compound  system  method  remark  result
aqueous Ge–Ge hydrolysis of the germanium model cluster Ge(GeH$_{3}$)F$_{2}$–GeH$_{3}$  in neat water with 3 additional explicit waters, direct route without adduct formation  ωB97M-V/SMD//B3LYP-D4  this method missed its lab check  complexation free energy at 25 °C (reactant complex minus separated reactants) 22.8 kJ/mol; free energy of the first transition state (Ge–O bond formation, Ge–Ge bond breaking and hydrogen transfer) with respect to the isolated reactants at 25 °C 143.7 kJ/mol; free energy at 25 °C of the bond-cleaved intermediate with a new group on the centre, relative to the isolated reactants 133.4 kJ/mol; free energy of the product complex with respect to the isolated reactants at 25 °C 6.1 kJ/mol
Sr in place of Hf paired with a vacancy of O at the 180° domain wall on (010) in polar orthorhombic (Pca21) HfO2  with the tetragonal pattern kept and the polar layers in register, charge 0, defect at (0, 0, 0) and (0.25, -0.25, -0.25) of the non-polar parent's cell, 3-fold O site, one defect per 53 Å² of wall  r2SCAN on r2SCAN+rVV10 geometries  not checked against measurements; the defect's form is only metastable; the defect changes its form as the wall passes  absolute value of the defect energy difference between the two domains 0.396 eV
non-crystalline In–Ga–Zn oxide with [In]:[Ga]:[Zn] = 1:1:4  O atom (neighbours Ga at 1.85 Å (which has 4 O), Zn at 1.90 Å (4 O), Zn at 1.97 Å (4 O)), non-defective cell, melt-quench realization 2, spectrum broadened by 1 eV, photon energies calibrated using the experimental ZnO peak  LAK with a full core hole on r2SCAN geometries  such values missed their lab check; a learned potential made the glass  O K-edge onset energy (σ = 0.25 Mb) 532.21 eV; absorption-weighted mean photon energy ⟨E⟩ at the O K edge from 528 to 548 eV 538.45 eV; O K-edge XANES peak energy (peak 1 of 2) 534.2 eV; photon energy of O K-edge absorption peak 2 of 2 543.4 eV
O at an interstitial site in amorphous InGaZnO$_{4}$ formed by cooling at 3 K/ps  at a site where it rests at charge 0 as a peroxide ion, with O bonded to Ga at 1.98 Å, In at 2.39 Å, In at 2.48 Å, and O bonded to Zn at 2.09 Å, Zn at 2.12 Å, Ga at 2.13 Å  HSE06  a learned potential made the glass; not checked against measurements, and a related check on crystals missed; a single hole may be bound too weakly; one site in one model  charge-state transition level (-/0) under the CBM 0.29 eV; acceptor ionization energy (-/0) 2.36 eV
the gas-phase dissociative ionization e⁻ + Hf(CH2SiMe3)Cl3 → Hf(CH2SiMe3)Cl2 + Cl⁺ + 2 e⁻  -  B2GP-PLYP-D3(BJ)//ωB97X-D3(BJ)  not checked against measurements  minimum energy thermochemically required for the reaction at 0 K 18.33 eV
lone copper adatom on monolayer MoSe$_{2}$  -  PBEsol  the same calculation in r2SCAN+rVV10 missed its lab check on metal adatoms  adsorption energy referenced to the isolated gas-phase atom (negative if bound) -1.628 eV
pair of neutral H and Ni atoms in vacuum  ΔE = E$_{pair}$ − ΣE_atom, lowest electronic state identified  scalar-relativistic MP2  not checked against measurements  interaction potential at an internuclear distance of 0.6 Å 29.79 eV; interaction potential at an internuclear distance of 0.7 Å 15.62 eV; interaction potential at an internuclear distance of 0.8 Å 7.871 eV; interaction potential at an internuclear distance of 0.9 Å 3.368 eV; interaction potential at an internuclear distance of 1 Å 0.624 eV
CH$_{2}$CHOH adsorbed on the Cu (111) facet  -  rev-vdW-DF2  this method missed its lab check  E$_{ads}$ (negative if bound) -0.49 eV; E$_{f}$ [CH$_{4}$(g)/H$_{2}$O(g)/H$_{2}$(g) reference] 2.47 eV
Ru(Me-amd)2 adsorbed on Ru(0001)  Me-amd: N,N'-dimethylacetamidinate  rev-vdW-DF2  this method missed its lab check  reaction energy to form it from solid ruthenium and gaseous CH$_{4}$, NH$_{3}$ and H$_{2}$ 6.48 eV
amorphous SiO$_{2}$ with 4.1 OH/nm²  tetrakis(dimethylamido)hafnium adsorbed on a full inhibitor layer of methanesulfonic acid (bound by MeSO3H + OH* → CH3SO3* + H2O; 3.4 per nm²), supercell area of 1.45 nm²  ωB97M-V//r2SCAN+rVV10  not checked against measurements; one patch of a glass that a learned potential made; the adsorbed precursor has a lower state, perhaps behind a barrier; the slab has a lower form  adsorption energy of the intact molecule, negative when bound -1.00 eV
rutile TiO2 with 1 Zn for Ti and 2 Ta for Ti in 8 formula units  lowest arrangement found, stress-free, space group Imm2, the ideal rutile cell's axes a ≤ b  PBEsol  the same calculation in PBEsol on the r2SCAN+rVV10 structure missed its lab check  optical relative permittivity parallel to a 6.59; optical dielectric constant along the b axis 6.59; high-frequency dielectric constant along c 7.37
aqueous conversion of [Zn(C5H8NO2)(H2O)4]⁺ (octahedral, singlet, ligand bound by 1 amine N and 1 carboxyl O) to [Zn(C5H8NO2)(H2O)2]⁺ (tetrahedral, singlet, ligand bound by 1 amine N and 1 carboxyl O)  balanced by liquid water; ligand, in any protonation state: L-prolinate  PBE0-D3(BJ)/SMD//B3LYP-D4 with no outer waters  not checked against measurements  ΔG° at 25 °C 10.9 kJ/mol